Computed values

compound  symmetry  case  theory  remark  result
N_O + F near the interface of amorphous SiO2 on amorphous InGaZnO4  -  3.0 Å from interface 1 on the amorphous InGaZnO4 side  TASK  one site in one model; the glass itself may hold the carrier; includes a wider rearrangement of the stack; an unsure charge correction; its depth differs with its charge; the same calculation in HSE06 missed its lab check  transition level above valence band of amorphous InGaZnO4 (+4/-2) 1.68 eV
regular O atom (as a self-trapping site) near the interface of amorphous Al2O3 on amorphous InGa3Zn2O8  -  distance to interface 1 = 5.8 Å, in a-InGa3Zn2O8, nearest neighbors 1 × Ga, 2 × In  HSE06  one site in one model; shallow levels aren't counted  stable charge across the gap of amorphous InGa3Zn2O8 0.00 e
tungsten carbide (WC)  P-6m2  Cl hopping between interstitial positions, Cl displacing C from its lattice site at rest, fast-direction diffusivity, near-isotropic  PBEsol + harmonic transition-state theory on rescaled r2SCAN geometries and vibrations  not checked against measurements; the small cell strains the interstitial, raising its energy; the small cell strains the saddle, raising its energy; a lower path may have been missed; most of the impurity would be trapped at vacancies, so a measured diffusivity would be lower  log10 of the diffusivity in m²/s (100 °C) -70.4; log10 of the diffusivity in m²/s (400 °C) -42.0; log10 of the diffusivity in m²/s (800 °C) -28.8; activation energy of diffusion (Arrhenius slope at 400 °C) 4.72 eV; log10 of the diffusion prefactor D0 in m²/s (400 °C) -6.6
rupture of the Hf–N linkage of HfF3-NH2, a molecular model of the oxidised hafnium nitride surface, by the F⁻ anion in aqueous medium  -  1 M etchant, 3 more waters treated explicitly, bond from the metal to the incoming group forms first  ωB97M-V/SMD//B3LYP-D4  this method missed its lab check; the metal has fewer neighbors than in many solids, so may react far more easily than its film; the metal may hold too few waters; ωB97M-V's barriers on metals are below measured ones  gas-phase electronic part of the Gibbs energy barrier at 25 °C 59.2 kJ/mol; continuum solvation part of the Gibbs energy barrier at 25 °C -13.6 kJ/mol; zero-point part of the Gibbs energy barrier at 25 °C -0.4 kJ/mol; thermal enthalpy part of the Gibbs energy barrier at 25 °C -2.0 kJ/mol; entropic (-TΔS) part of the Gibbs energy barrier at 25 °C 5.6 kJ/mol
solid Cr(C9H21OSi)4 (C9H21OSi has SMILES CC(C)(C)[Si](C)([O-])C(C)(C)C)  -  molecular crystal, sp. gr. C2/c, Z_prim = 2, one ordered configuration of the disordered crystal  rev-vdW-DF2  -  mean Cr-O bond length 1.776 Å; shortest intermolecular H-H contact 2.19 Å; shortest intermolecular C-H contact 2.81 Å; shortest intermolecular C-C contact 3.71 Å
clean GaN(11-20)  -  reaction PH3(g) → PH2* + H* (dissociative adsorption; PH2 goes to the Ga atom and H to the N atom) at two bonded surface atoms (bare Ga and bare N), 1.14 nm² cell  transition-state theory on RPBE//r2SCAN+rVV10  r2SCAN+rVV10 missed its lab check on barriers  log10 of the rate of crossing the barrier in s⁻¹ (from the gas at 1 Torr, per free site, 700 °C) -1.0; log10 of the rate of crossing the barrier in s⁻¹ (from the gas at 1 Torr, per free site, 900 °C) -0.2; log10 of the rate of crossing the barrier in s⁻¹ (from the gas at 1 Torr, per free site, 1100 °C) 0.3; log10 of the rate constant of crossing the barrier in s⁻¹ (from the adsorbed state, 700 °C) 7.9
amorphous In-Ga oxide (In:Ga = 1:2)  -  O atom (bonded to 1 In and 2 Ga at 1.89 to 2.11 Å) (the higher in coupling of 2 such), defect-free, quenched sample 5  r²SCAN  such values missed their lab check; a learned potential made the glass  quadrupole coupling C_Q of ¹⁷O 4.52 MHz; field-gradient asymmetry η 0.89
P diffusion along the coincidence interface of Ru(0001) with O-terminated α-quartz SiO2(0001)  -  surface cell ratio 13:4, misorientation 13.9°, ε1 = -0.9% and ε2 = -0.9% in SiO2  PBEsol  the same calculation in r2SCAN missed its lab check; an idealized interface  activation energy including any defect formation (along [2-1-10]) 2.59 eV; activation energy including any defect formation (along [01-10]) 2.59 eV; activation energy in the easiest direction minus the bulk's -1.37 eV; activation energy in the easiest direction minus the bulk's, plus the segregation energy -3.23 eV
titanium monosilicide (TiSi)  Pnma  C–vacancy complex (C_i–Va_Ti)  LAK + defect scattering theory  not checked against measurements; only the initial slope, as a whole at.% may add far less; only metastable, as the same atoms are lower as a pair  residual resistivity in the dilute limit (averaged over directions) 88.4 μΩ cm per at.%
silicon vacancy close to the Si(001)/HfSiO4 interface  -  8.6 Å inside the Si from Si/HfSiO4 interface 1 (top (001) face of Si), site with 4 bonds to Si  HSE06  one site in one model; the defect moves or rebonds away from this site; not converged with the cell's size; this method missed its lab check  transition level above valence band of amorphous HfSiO4 (-1/-2) 3.86 eV; transition level below conduction band of amorphous HfSiO4 (-1/-2) 2.04 eV
germanium (Ge)  Fd-3m  ordered substitutional alloy with Sn occupying 1/16 of the Ge sites, F-43m Ge15Sn cell, zero net charge, (111)[11-2] shear deformation with all other strains free to relax  RPBE  -  true shear stress (at 21% shear strain) 4.44 GPa; true shear stress (at 22.8% shear strain) 4.45 GPa; true shear stress (at 24.5% shear strain) 4.44 GPa; true shear stress (at 28% shear strain) 4.41 GPa; true shear stress (at 31.5% shear strain) 4.43 GPa; true shear stress (at 35% shear strain) 4.27 GPa
niobium trialuminide (NbAl3)  I4/mmm  Bi on the Nb site (Bi_Nb), chemical potentials bounded by the elemental phases or spontaneous vacancy formation, competing compounds not considered  RPBE on r2SCAN geometries  not checked against measurements  solution energy (Nb-rich, Bi from bulk Bi) 5.52 eV; solution energy (Al-rich, Bi from bulk Bi) 3.85 eV
tetragonal STO  -  Tc on the Ti site (Tc_Ti), charge +2, spin 1/2, about C1 symmetry, nucleus: Ti with 6 O at 1.89 to 2.01 Å, 3.94 Å from the atom with the most spin  PBEsol on HSE06 geometries  some of the distortion may be the host's own  net spin on the atom (in its Voronoi cell) 0.015 electrons
amorphous In-Zn oxide (In:Zn = 1:3)  -  metal with a share of the trapped electrons at interstitial H (charge -1; with two electrons trapped on metals)  r²SCAN  such values missed their lab check; a learned potential made the glass; most sites may ionize in a larger cell; some sites include a lasting rearrangement of the glass; most sites are probably less stable than at charge +1  size of the quadrupole coupling C_Q of ⁶⁷Zn (mean over 20 sites where that is Zn) 22.4 MHz; size of the quadrupole coupling C_Q of ⁶⁷Zn (lowest of 20 sites where that is Zn) 10.1 MHz; size of the quadrupole coupling C_Q of ⁶⁷Zn (highest of 20 sites where that is Zn) 43.1 MHz; scatter (1σ) of the size of the quadrupole coupling C_Q of ⁶⁷Zn (over 20 sites where that is Zn) 8.7 MHz
bare NiSi(010), in the setting Pnma, whose b is the shortest axis  -  Si atom (bonded to 2 H and 2 N, and to 2 Ni of the surface) of intact adsorbed SiH2(NEt2)2, coverage 0.44 per nm²  RPBE ΔSCF on r2SCAN+rVV10 geometries  not checked against measurements; the thin slab distorts; the surface is metastable, as it has a lower form  core-level Si 2p3/2 binding-energy shift (relative to Si bonded to 2 H and 2 N in gaseous SiH2(NEt2)2, after adding the adsorbate-free surface's work function) -0.44 eV
Si-N bond-breaking reaction in wet etching of silicon nitride by aqueous F⁻ (cluster model Si(NH2)3-NH2)  -  1 M etchant, 3 more waters treated explicitly, associative channel  ωB97M-V/C-PCM//B3LYP-D4  this method missed its lab check  Gibbs energy of the third intermediate relative to the separated reactants (adduct, 25 °C) 44.7 kJ/mol